[r2SCAN] Chevrel-phase Mo6Se8Sm: n(Sm 5d) per atom summed over filled states = 1.8, n(Mo 4d) per atom summed over filled states = 5.2, barycentre of the filled part of the Mo 4d band referenced to the Fermi energy = -2.46 eV, n(Se 4p) per atom summed over filled states = 4.4, barycentre of the filled part of the Se 4p band referenced to the Fermi energy = -3.56 eV
[r2SCAN] Ni5Rh2V2 (P-1): n(V 3d) per atom summed over filled states = 3.9, barycentre of the filled part of the V 3d band referenced to the Fermi energy = -2.43 eV, n(Ni 3d) per atom summed over filled states = 8.8, barycentre of the filled part of the Ni 3d band referenced to the Fermi energy = -2.03 eV, n(Rh 4d) per atom summed over filled states = 8.3, barycentre of the filled part of the Rh 4d band referenced to the Fermi energy = -3.42 eV
[r2SCAN+U+rVV10] Cl9Cu2Rb3V (P-3m1): n(Rb 4p) per atom summed over filled states = 6.0, barycentre of the filled part of the Rb 4p band referenced to the Fermi energy = -10.15 eV, n(Cu 3d) per atom summed over filled states = 9.6, barycentre of the filled part of the Cu 3d band referenced to the Fermi energy = -1.94 eV, n(V 3d) per atom summed over filled states = 3.4, barycentre of the filled part of the V 3d band referenced to the Fermi energy = -2.86 eV
[r2SCAN] C14 Laves phase Mn2Th (P6_3/mmc): n(Th 6d) per atom summed over filled states = 3.4, barycentre of the filled part of the Th 6d band referenced to the Fermi energy = -1.98 eV, n(Th 5f) per atom summed over filled states = 0.5, barycentre of the filled part of the Th 5f band referenced to the Fermi energy = -1.22 eV, n(Mn 3d) per atom summed over filled states = 5.5, barycentre of the filled part of the Mn 3d band referenced to the Fermi energy = -3.16 eV
[r2SCAN] Co4Y3 (Immm): n(Y 4d) per atom summed over filled states = 2.1, barycentre of the filled part of the Y 4d band referenced to the Fermi energy = -2.00 eV, n(Co 3d) per atom summed over filled states = 7.8, barycentre of the filled part of the Co 3d band referenced to the Fermi energy = -2.25 eV
[r2SCAN+rVV10] C12H32Au2Cl8N2O6 (P-1): n(N 2p) per atom summed over filled states = 3.6, centroid of the occupied N 2p PDOS (E_VBM = 0) = -7.04 eV, n(H 1s) per atom summed over filled states = 0.6, centroid of the occupied H 1s PDOS (E_VBM = 0) = -5.21 eV, n(Au 5d) per atom summed over filled states = 9.0, centroid of the occupied Au 5d PDOS (E_VBM = 0) = -4.01 eV
[r2SCAN+rVV10] H7LiO16S4 (P1): n(H 1s) per atom summed over filled states = 0.4, centroid of the occupied H 1s PDOS (E_VBM = 0) = -8.33 eV, n(S 3p) per atom summed over filled states = 1.3, centroid of the occupied S 3p PDOS (E_VBM = 0) = -6.44 eV, n(O 2p) per atom summed over filled states = 4.9, centroid of the occupied O 2p PDOS (E_VBM = 0) = -3.07 eV
[r2SCAN] K2O8PbZr3 (R3m): n(K 3p) per atom summed over filled states = 6.0, centroid of the occupied K 3p PDOS (E_VBM = 0) = -11.92 eV, n(Pb 6s) per atom summed over filled states = 1.7, centroid of the occupied Pb 6s PDOS (E_VBM = 0) = -5.56 eV, n(Pb 6p) per atom summed over filled states = 1.1, centroid of the occupied Pb 6p PDOS (E_VBM = 0) = -2.26 eV
[r2SCAN] Ca2GePt2 (Fdd2): n(Pt 5d) per atom summed over filled states = 9.3, barycentre of the filled part of the Pt 5d band referenced to the Fermi energy = -3.61 eV, n(Ge 4s) per atom summed over filled states = 1.6, barycentre of the filled part of the Ge 4s band referenced to the Fermi energy = -9.22 eV, n(Ge 4p) per atom summed over filled states = 3.4, barycentre of the filled part of the Ge 4p band referenced to the Fermi energy = -3.51 eV
[r2SCAN] HfPd6Pt5 (Immm): n(Hf 5d) per atom summed over filled states = 2.7, barycentre of the filled part of the Hf 5d band referenced to the Fermi energy = -3.46 eV, n(Pd 4d) per atom summed over filled states = 9.3, barycentre of the filled part of the Pd 4d band referenced to the Fermi energy = -2.85 eV, n(Pt 5d) per atom summed over filled states = 9.0, barycentre of the filled part of the Pt 5d band referenced to the Fermi energy = -3.05 eV
[r2SCAN+rVV10] Mo2S6W (P3m1): n(W 5d) per atom summed over filled states = 4.9, n(Mo 4d) per atom summed over filled states = 5.1, centroid of the occupied Mo 4d PDOS (E_VBM = 0) = -3.69 eV, n(S 3p) per atom summed over filled states = 4.3, centroid of the occupied S 3p PDOS (E_VBM = 0) = -3.96 eV
[r2SCAN] CoGa5Ni4 (P4/mmm): n(Co 3d) per atom summed over filled states = 8.0, barycentre of the filled part of the Co 3d band referenced to the Fermi energy = -1.85 eV, n(Ni 3d) per atom summed over filled states = 8.9, barycentre of the filled part of the Ni 3d band referenced to the Fermi energy = -2.21 eV, n(Ga 4s) per atom summed over filled states = 1.1, barycentre of the filled part of the Ga 4s band referenced to the Fermi energy = -7.88 eV